Calculated properties

PBEsol predicts that Mo₅Ti₂ [I4/mmm] has a lowest optical phonon at the zone centre (negative if imaginary) of 73.67 cm⁻¹.
r²SCAN gives Sr2SnSb2 [Cmc21] a lowest optical phonon at the zone centre (negative if imaginary) of 39.62 cm⁻¹.